With r2SCAN + transition-state theory with r2SCAN vibrations, we obtain for TiSi<sub>2</sub> (titanium silicide) (Fddd) (stoichiometric, a < b < c) (remark: this method missed its lab check on diffusion in compounds; leaves out a mechanism that could be faster; a lower path may exist) a -d ln D/d(1/k<sub>BT</sub>) at 300 °C, D being the net-transport (not tracer) diffusivity of Ti along a of 4.84 eV, a lg D of Ti parallel to a at 100 °C, mass-transport diffusivity rather than tracer diffusivity, D in cm² s⁻¹ of -64.8, a lg D of Ti parallel to a at 300 °C, mass-transport diffusivity rather than tracer diffusivity, D in cm² s⁻¹ of -42.1, a lg D of Ti parallel to a at 400 °C, mass-transport diffusivity rather than tracer diffusivity, D in cm² s⁻¹ of -35.8, an a-axis diffusion prefactor D<sub>0</sub> for net transport of titanium, not tracer of 3 cm²/s and a ΔV* for Ti diffusion ∥ a (net transport, not tracer) of 0.72 atomic volumes. Calculations on the Al-Ti compound Al<sub>3</sub>Ti (I4/mmm) (TiAl3-type (D0_22), 0.2 at.% Al-rich) with PBEsol + transition-state theory with r2SCAN vibrations (remark: the same calculation in r2SCAN missed its lab check on diffusion in compounds; a lower path may exist) yield an activation energy for net-transport (non-tracer) diffusion of Ti along the c axis at 300 °C of 4.59 eV, a log₁₀(D<sub>c</sub> / cm² s⁻¹) for net Ti transport at 100 °C (non-tracer) of -63.5, a log₁₀(D<sub>c</sub> / cm² s⁻¹) for net Ti transport at 300 °C (non-tracer) of -41.9 and a log₁₀(D<sub>c</sub> / cm² s⁻¹) for net Ti transport at 400 °C (non-tracer) of -35.9.